Simulation summary

r²SCAN predicts that W-doped Σ9 (221)[1-10] symmetric tilt grain boundary of fcc Rh (solute concentration at the boundary of 1 atom/0.87 nm²) (remark: not checked against measurements; the host has moments that may be an artifact) has a ΔE_seg,FS from substitutional bulk Rh, minimum-energy site on either fracture surface, negative if bound of -0.37 eV.